First-principles data

S replacing Te (site 2 of 2) in La8Bi3Te4Se (space group R-3m, rhombohedral) (1 out of 8) was studied in LDA, where its electronic DOS in a window of about ±0.4 eV centered on the Fermi energy equals 0.476 states/eV per atom.
Within HISS, Ag substituting for Mg in MgScCo4B4 (space group P4/mmm) (1 in 4) is found to have an electronic DOS in a window of about ±0.4 eV centered on the Fermi energy of 0.150 states/eV per atom.
A neutral Pd interstitial in PtPdSn4 (space group P4/mmm, tetragonal) (calculated in a cell of 24 atoms) was studied in MS-B86bl, where its electronic DOS in a window of about ±0.4 eV centered on the Fermi energy equals 0.405 states/eV per atom.
Within GGA-PBEsol, Sr3Mg4La (space group P4/mmm, tetragonal) is found to have an electronic DOS in a window of about ±0.4 eV centered on the Fermi energy of 0.925 states/eV per atom.
Mo replacing Cr in NbCrPt6 (space group P4/mmm, tetragonal) (1 out of 4) was studied in HSE06, where its electronic DOS in a window of about ±0.4 eV centered on the Fermi energy equals 0.360 states/eV per atom, its spin polarization ratio near the Fermi energy equals 41.30 %, its total spin magnetic moment of the cell equals 13.37 μB and its maximum site-projected spin moment equals 3.771 μB.
Mo replacing Ta (3-fold site) in Ta3InB2 (space group P6_3/mmc, hexagonal) (1 out of 18) was studied in GGA-PBEsol, where its electronic DOS in a window of about ±0.4 eV centered on the Fermi energy equals 0.304 states/eV per atom.
Within HISS, Ca2MgCoRh (space group C2/c, monoclinic) is found to have an electronic DOS in a window of about ±0.4 eV centered on the Fermi energy of 0.376 states/eV per atom, a spin polarization ratio near the Fermi energy of -1.89 % and a maximum site-projected spin moment of 2.005 μB.
Within LDA, Ag6Cu5Al (space group Amm2, orthorhombic) is found to have an electronic DOS in a window of about ±0.4 eV centered on the Fermi energy of 0.317 states/eV per atom.
Within HSE06, Sc replacing Ga in D03 Fe3Ga (25% Sc doping) is found to have an electronic DOS in a window of about ±0.4 eV centered on the Fermi energy of 0.426 states/eV per atom, a spin polarization ratio near the Fermi energy of -41.08 %, a total spin magnetic moment of the cell of 31.54 μB and a maximum site-projected spin moment of 2.985 μB.
Te replacing S (next to 2 La and 4 Y) in La3Y5S8 (space group R-3m, rhombohedral) (1 out of 16) was studied in LDA, where its electronic DOS in a window of about ±0.4 eV centered on the Fermi energy equals 0.445 states/eV per atom.
Within HSE06, a neutral Sb-site vacancy (4-fold site) in Ca3Ni2Zn2Sb4 (space group P-3m1, trigonal) (calculated in a cell of 33 atoms) is found to have an electronic DOS in a window of about ±0.4 eV centered on the Fermi energy of 0.369 states/eV per atom.
Within GGA-PBEsol, a neutral Cu-on-Mg antisite in SrMgCu2 (space group P63/mmc) (32-atom cell) is found to have an electronic DOS in a window of about ±0.4 eV centered on the Fermi energy of 0.460 states/eV per atom.
Within r²SCAN, ordered SnSe0.5S0.5Te (space group Pm, monoclinic) is found to have an electronic DOS in a window of about ±0.4 eV centered on the Fermi energy of 0.239 states/eV per atom.
Fe substituting for Rh (next to 5 Pt and 7 Rh) in Rh7Pt5 (space group C2/m) (1 in 21) was studied in HSE03, where its electronic DOS in a window of about ±0.4 eV centered on the Fermi energy equals 0.714 states/eV per atom, its spin polarization ratio near the Fermi energy equals -25.90 %, its total spin magnetic moment of the cell equals 39.13 μB and its maximum site-projected spin moment equals 3.680 μB.
Within HSE06, Ca substituting for Mg (next to 8 Pt and 4 Zn) in Mg3Pt4Zn (space group C2/m) (1 in 12) is found to have an electronic DOS in a window of about ±0.4 eV centered on the Fermi energy of 0.200 states/eV per atom.
Ca substituting for Nb in Nb2AlC MAX phase (space group P63/mmc) (1 in 16) was studied in TM, where its electronic DOS in a window of about ±0.4 eV centered on the Fermi energy equals 0.361 states/eV per atom.
Within GGA-PBEsol, a neutral Ag-site vacancy (site 4 of 4) in Ag4Al3 (space group P1, triclinic) (calculated in a cell of 28 atoms) is found to have an electronic DOS in a window of about ±0.4 eV centered on the Fermi energy of 0.313 states/eV per atom.
Within HSEsol, Zn replacing Ga in Sc3GaCN (space group P-3m1, trigonal) (1 out of 6) is found to have an electronic DOS in a window of about ±0.4 eV centered on the Fermi energy of 0.402 states/eV per atom.
Within r²SCAN, Zn replacing Ni (site 1 of 5) in Fe5Pt4Ni7 (space group Pmmm, orthorhombic) (14.3% Zn doping) is found to have an electronic DOS in a window of about ±0.4 eV centered on the Fermi energy of 0.608 states/eV per atom, a spin polarization ratio near the Fermi energy of -61.55 %, a total spin magnetic moment of the cell of 21.96 μB and a maximum site-projected spin moment of 3.352 μB.
Within r²SCAN, FePtNi2 (space group P4/mmm, tetragonal) is found to have an electronic DOS in a window of about ±0.4 eV centered on the Fermi energy of 0.626 states/eV per atom, a spin polarization ratio near the Fermi energy of -59.95 % and a maximum site-projected spin moment of 3.295 μB.
Within HSEsol, vanadium replacing Nb in Nb4O5 (space group P4_2/nmc, tetragonal) (1 out of 16) is found to have an electronic DOS in a window of about ±0.4 eV centered on the Fermi energy of 0.179 states/eV per atom.
A neutral Al-site vacancy in TaCoAl2 (space group P4/mmm, tetragonal) (calculated in a cell of 32 atoms) was studied in r²SCAN, where its electronic DOS in a window of about ±0.4 eV centered on the Fermi energy equals 0.410 states/eV per atom.
InGeGaTe3 (space group P3m1, trigonal) was studied in PBEsol+SOC, where its electronic DOS in a window of about ±0.4 eV centered on the Fermi energy equals 0.390 states/eV per atom.
Within GGA-PBEsol, Hf2TiTaN (space group P4/mmm) is found to have an electronic DOS in a window of about ±0.4 eV centered on the Fermi energy of 0.737 states/eV per atom.